Within PBEsol+DMFT, the (110) surface of cubic CuFeHf$_{2}$ (Fm-3m) (8.9 Å film) is found to have a largest lasting moment of a d shell in the paramagnet of 0.293 μB, a largest instantaneous moment of a d shell of 1.789 μB and a mass enhancement of the quasiparticles of 1.162.

Within PBEsol+DMFT, the point defect Sn$_{\mathrm{Fe}}$ in cubic FeSi (iron monosilicide) (Pm-3m) (1 in 16) is found to have a largest lasting moment of a d shell in the paramagnet of 0.309 μB and a largest instantaneous moment of a d shell of 1.629 μB.

P substituting for S (next to 3 Cr and 1 In) in CuInCr4S8 (F-43m) (1 in 16) was studied in PBEsol+DMFT, where its largest lasting moment of a d shell in the paramagnet equals 3.134 μB and its largest instantaneous moment of a d shell equals 3.361 μB.

Within PBEsol+DMFT, a (111) film of Ti6In2N (about 10 Å thick (on the ordered crystal's own axes)) is found to have a largest lasting moment of a d shell in the paramagnet of 0.372 μB, a largest instantaneous moment of a d shell of 1.655 μB and a mass enhancement of the quasiparticles of 1.349.

monoclinic Co$_{4}$GaInY$_{4}$ (C2) was studied in PBEsol+DMFT, where its largest lasting moment of a d shell in the paramagnet equals 0.268 μB, its largest instantaneous moment of a d shell equals 1.461 μB and its mass enhancement of the quasiparticles equals 1.364.

Hf substituting for Nb in cubic perovskite BaNbO3 (Pm-3m) (1 in 8) was studied in PBEsol+DMFT, where its largest lasting moment of a d shell in the paramagnet equals 0.261 μB and its largest instantaneous moment of a d shell equals 1.506 μB.

Within PBEsol+DMFT, tetragonal NiPd$_{2}$ (I4/mmm) is found to have a largest lasting moment of a d shell in the paramagnet of 0.739 μB and a largest instantaneous moment of a d shell of 1.069 μB.

The (11-20) surface of trigonal Al$_{2}$Cu$_{4}$Ti$_{3}$ (P-3m1) (6.4 Å film) was studied in PBEsol+DMFT, where its largest lasting moment of a d shell in the paramagnet equals 0.656 μB, its largest instantaneous moment of a d shell equals 1.771 μB and its mass enhancement of the quasiparticles equals 1.488.

vanadium aluminium carbide MAX phase was studied in PBEsol+DMFT, where its largest lasting moment of a d shell in the paramagnet equals 0.147 μB and its largest instantaneous moment of a d shell equals 1.790 μB.

A thin (001)-oriented layer of AgMnSnTe$_{3}$ (about 9 Å thick (on the ordered crystal's own axes)) was studied in PBEsol+DMFT, where its largest lasting moment of a d shell in the paramagnet equals 4.400 μB and its largest instantaneous moment of a d shell equals 4.475 μB.

Within PBEsol+DMFT, tetragonal LaNiSb$_{2}$ (P4/nmm) is found to have a largest lasting moment of a d shell in the paramagnet of 0.078 μB and a largest instantaneous moment of a d shell of 0.956 μB.

Within PBEsol+DMFT, a neutral Co-on-Y antisite in Co₄MnY (F-43m) (24-atom cell) is found to have a largest lasting moment of a d shell in the paramagnet of 3.850 μB and a largest instantaneous moment of a d shell of 3.953 μB.